Calculated properties

At the RPBE//rev-vdW-DF2 level, SiH3CH3* dissociation to SiH2CH3* + H* on the Ru/Si termination of CsCl-type RuSi(110), Si-precovered at 14.4 nm⁻² (slab cell with a surface area of 0.97 nm²) shows an energy of the transition state relative to the gas-phase reactant of 1.12 eV. At the LAK on r2SCAN geometries level, an H atom (of a hydroxyl; nearest O at 0.986 and 1.98 Å; its O has In at 2.15 Å (which has 5 O), In at 2.20 Å (6 O), In at 2.25 Å (6 O)) at interstitial H (charge +1; as a hydroxyl; nearest metals In at 2.5 Å, In at 2.7 Å, Ga at 2.7 Å, In at 2.7 Å and In at 2.9 Å) in non-crystalline In-Ga oxide of metal composition In:Ga = 2:1 (remark: such values missed their lab check, which had only other elements; a learned potential made the glass) shows a quadrupole coupling C_Q of ²H of 0.229 MHz and a field-gradient asymmetry η of 0.06. At the rev-vdW-DF2 level, NH3* + O* -> NH2* + OH* on Ir (100) shows a N-H distance in the transition state (breaking bond) of 2.44 Å, a H-O distance in the transition state (forming bond) of 0.98 Å, a magnitude of the transition state's imaginary frequency (rigid slab) of 156 cm-1, a net Bader charge on the adsorbate in the transition state of -0.62 e and a zero-point correction to the forward barrier of -0.07 eV. According to rev-vdW-DF2, atomic H adsorbed on Ru(10-15) precovered with 1.2 dmpd per nm² (1.69 nm² cell, dmpd: 2,4-dimethylpentadienyl) (remark: this method missed its lab check on clean surfaces; the clean surface's cell may differ in width) has a change in adsorption energy from the clean surface (positive if weaker) of 0.00 eV. At the r2SCAN on HSE06 geometries level, Ni on Hf's site in HfSiO4 (I41/amd) (charge -1, spin 3/2, about Cs symmetry, nucleus: O with 1 Si at 1.63 Å, 1 Ni at 2.10 Å and 1 Hf at 2.21 Å, 2.1 Å from the atom with the most spin, mean of 2 alike) shows a net spin on the atom (in its Voronoi cell) of 0.100 electrons. According to DD-r2SCAN, V_C–P_C in 4H-CSi (both on k sites of C, spin moment 0 μB in charge state +3 and 1 μB in charge state +2) (remark: the pair isn't bound at some charges; such values missed their lab check) has an emission width at 0 K (electron capture at charge +3) of 0.38 eV. According to PBEsol, the band of the scissor of NH2 bonded to two Hf (2 modes per cell) at the reacting site after the step N-H* + HfCl4 → N-HfCl3* + HCl on aminated monoclinic HfO2(001) with 3.8 bridging NH2 and 3.8 bridging OH per nm² (1.1 nm² per periodic cell) (remark: such values missed their lab check in r2SCAN+rVV10; the product may have lower forms) has a harmonic wavenumber (intensity-weighted mean) of 1498 cm-1. According to r²SCAN, a Zn atom (bonded to 4 O; 3.38 Å from the defect) at an O vacancy holding two H (charge 0; as two H on metals; the missing O was bonded to 3 Ga and 1 Zn; nearest metals Ga at 1.7 Å, Ga at 2.0 Å, Ga at 2.4 Å, Zn at 2.7 Å and Ga at 3.5 Å) in amorphous In-Ga-Zn-O (In:Ga:Zn = 1:4:1) (remark: not checked against measurements; a learned potential made the glass; with the core hole its sign may differ) has an initial-state Zn 1s binding-energy shift (relative to its element's mean in the defect-free film) of -0.01 eV and an initial-state Zn 1s binding-energy shift (relative to the same atom without the defect) of -0.26 eV. At the r2SCAN+rVV10 level, the etch step (*O)2SiF2 + HCl(g) → (*O)SiClF2 + *OH (HCl breaking the Si-O back bond; once the site has reacted with 1 HF) on a-SiO2 (4.1 F/nm²) (Si site, starting coordination 2 F (1.56, 1.57 Å) + 2 O (1.60, 1.60 Å), rupture of the 1.60 Å bond, lateral cell area 1.45 nm²) (remark: not checked against measurements; one patch of a glass that a learned potential made; one site of one small amorphous model; the surface is metastable, as it has a lower form) shows an adsorption energy before reaction (negative if bound) of -0.26 eV, a reaction energy (from the separated reactants to the product) of 0.14 eV and a reaction energy (from the separated reactants to the product, at the best site found) of -0.17 eV. At the r²SCAN level, a Zn atom (bonded to 4 O; 2.70 Å from the defect) at an O vacancy with one H 3.6 Å away (charge -1; as H on metal; the missing O was bonded to 1 In, 2 Ga and 1 Zn; the metals nearest to the vacant site are Ga at 1.3 Å, In at 1.7 Å, Zn at 2.7 Å, Ga at 3.1 Å and Zn at 3.3 Å) in amorphous In-Ga-Zn-O (In:Ga:Zn = 2:1:3) (remark: not checked against measurements; a learned potential made the glass; metals trap two of the electrons, and in HSE06 such forms are almost never as stable as charge +1; without the cell's charged background, about 0.2 eV higher per unit of positive charge; with the core hole its sign may differ) shows an initial-state Zn 1s binding-energy shift (relative to its element's mean in the defect-free film) of 0.08 eV and an initial-state Zn 1s binding-energy shift (relative to the same atom without the defect) of 0.27 eV. According to optB88-vdW//rev-vdW-DF2, the dissociation of adsorbed SiH3Cl into adsorbed SiH2Cl and adsorbed H on the Si-terminated (011) surface of PtSi (b < a < c setting) precovered with 5.1 F per nm² (slab cell with a surface area of 1.58 nm²) (remark: not checked against measurements; the surface itself rearranges; the layer rearranges into a higher form than its reference, and a lower one may exist; the products may have a lower form, or attract) has a reaction energy (each species adsorbed separately) of 0.73 eV. According to RPBE//r2SCAN+rVV10, the removal of one surface atom as H2O(g) on initially bare a-Al2O3 with 7.2 HCl adsorbed per nm² (1.11 nm² slab cell) (remark: not checked against measurements; a rebuilt layer, which a real surface needn't reach; an upper bound; one patch of a glass that a learned potential made) has a removal energy (at the easiest site found, with any ligands taken from the surface) of 0.44 eV. At the HISS level, a Ga dangling bond with three N back-bonds plus an added H atom near the interface between Si3N4 and GaN(1-100) (0.6 angstroms inside the GaN from interface 1) (remark: one site in one model; shallow levels aren't counted; a lower structure may be missing; the carrier is trapped on other atoms nearby) shows a stable charge with the Fermi level at the VBM of GaN of 1 e and a stable charge with the Fermi level at the CBM of GaN of 0.00 e. According to RPBE//r2SCAN+rVV10, the etch step (*Si)2(*SiH)SiF + F(g) → (*Si)(*SiH)SiF2 + *Si• (F• breaking the Si-Si back bond) on dimer-reconstructed Si(100)-(2×1) surface with each dimer atom capped by one H (1.18 nm² slab cell) (remark: not checked against measurements) has a reaction energy (from the separated reactants to the product) of -3.37 eV. At the RPBE//rev-vdW-DF2 level, Si2Cl6 on Co/Si-terminated CoSi(100) with preadsorbed acac (2.6 nm⁻²) (1.56 nm² cell, acac: acetylacetonate) (remark: a rough estimate, and no saddle) shows an energy to press the molecule through the layer, relative to the gas of 1.94 eV. According to r²SCAN, a Zn atom (bonded to 4 O; 2.49 Å from the defect) at an O vacancy (charge 0; the missing O was bonded to 2 In and 1 Ga; nearest metals In at 1.5 Å, Ga at 1.7 Å, Zn at 2.5 Å, In at 2.7 Å and Ga at 3.0 Å) in InGaZnO4 in a low-density amorphous state at 4.75 g/cm³ (remark: not checked against measurements; a learned potential made the glass; includes a lasting rearrangement of the glass; with the core hole its sign may differ) has an initial-state Zn 1s binding-energy shift (relative to its element's mean in the defect-free film) of -0.44 eV and an initial-state Zn 1s binding-energy shift (relative to the same atom without the defect) of 0.20 eV.